Computed values

Compound & System & Theory & Remark & Result \\
\hline
pair of neutral Ge and As atoms in vacuum & lowest electronic state found, unrestricted calculation & scalar-relativistic r2SCAN & - & net number of unpaired electrons at 2 Å 1 \\
pair of neutral Ge and Ta atoms in vacuum & lowest electronic state found, unrestricted calculation & scalar-relativistic r2SCAN & - & net number of unpaired electrons at 1.4 Å 3; net number of unpaired electrons at 1.5 Å 3; net number of unpaired electrons at 1.6 Å 3; net number of unpaired electrons at 1.8 Å 3; net number of unpaired electrons at 2 Å 3; net number of unpaired electrons at 2.2 Å 3 \\
pair of neutral Fe and Lu atoms in vacuum & lowest electronic state found, unrestricted calculation & scalar-relativistic r2SCAN & spin-contaminated, so the true ground state's may differ & net number of unpaired electrons at 1.8 Å 1; net number of unpaired electrons at 2 Å 1 \\
pair of neutral F and Br atoms in vacuum & lowest electronic state found, unrestricted calculation & scalar-relativistic Hartree-Fock & unlike r2SCAN's & net number of unpaired electrons at 0.25 Å 2 \\
isolated system of two neutral neon atoms & lowest electronic state found, unrestricted calculation & scalar-relativistic ωB97M-V & unlike r2SCAN's & net number of unpaired electrons at 0.35 Å 0.00; net number of unpaired electrons at 0.4 Å 0.00 \\
pair of neutral Ti and Ru atoms in vacuum & lowest electronic state found, unrestricted calculation & scalar-relativistic r2SCAN & spin-contaminated, so the true ground state's may differ & net number of unpaired electrons at 0.45 Å 0.00; net number of unpaired electrons at 0.5 Å 0.00 \\
pair of neutral Ba and Bi atoms in vacuum & lowest electronic state found, unrestricted calculation & scalar-relativistic MP2 & unlike r2SCAN's & net number of unpaired electrons at 0.8 Å 3 \\
pair of neutral C and Ta atoms in vacuum & lowest electronic state found, unrestricted calculation & scalar-relativistic r2SCAN & - & net number of unpaired electrons at 0.5 Å 1; net number of unpaired electrons at 0.6 Å 3; net number of unpaired electrons at 0.7 Å 3; net number of unpaired electrons at 0.8 Å 3; net number of unpaired electrons at 0.9 Å 3; net number of unpaired electrons at 1 Å 3 \\
pair of neutral Sr and Mo atoms in vacuum & lowest electronic state found, unrestricted calculation & scalar-relativistic PBE0 & unlike r2SCAN's & net number of unpaired electrons at 0.3 Å 2; net number of unpaired electrons at 1.4 Å 2; net number of unpaired electrons at 1.5 Å 2; net number of unpaired electrons at 1.6 Å 2; net number of unpaired electrons at 1.8 Å 2 \\
an isolated pair of neutral Se and Pd atoms & lowest electronic state found, spin-unrestricted & scalar-relativistic r2SCAN & - & net number of unpaired electrons at 1.5 Å 2; net number of unpaired electrons at 1.6 Å 2; net number of unpaired electrons at 1.8 Å 2; net number of unpaired electrons at 2 Å 2 \\
pair of neutral Ge and In atoms in vacuum & lowest electronic state found, unrestricted calculation & scalar-relativistic ωB97M-V & unlike r2SCAN's & net number of unpaired electrons at 0.35 Å 3 \\
pair of neutral Sn and Os atoms in vacuum & lowest electronic state found, unrestricted calculation & scalar-relativistic r2SCAN & - & net number of unpaired electrons at 1.1 Å 0.00; net number of unpaired electrons at 1.2 Å 0.00; net number of unpaired electrons at 1.3 Å 0.00; net number of unpaired electrons at 1.4 Å 0.00; net number of unpaired electrons at 1.5 Å 0.00; net number of unpaired electrons at 1.6 Å 2 \\